Within TM, Cd_Au (site 2 of 3) in BaAu₁₂ (#12) (1 in 24) (remark: doubtful: it includes the strain energy of another functional's geometry) is found to have a substitutional energy of -0.51 eV. Ni_Ag in Au₆Ag (#123) (1 in 4) was studied in DFT-HSE06 (remark: doubtful: it includes the strain energy of another functional's geometry), where its substitutional energy equals 0.64 eV. a Ca₂PN₃(001) slab (#64) (16.8 Å film) was studied in AM05 (remark: doubtful: it includes the strain energy of another functional's geometry), where its surface energy γ equals 1.18 J/m2. Within DFT-HSE06, Pt_Ag (13-fold site) in AgCu₂ (#12) (1 in 12) is found to have a DOS near E_F (about ±0.4 eV) of 0.232 states/eV per atom.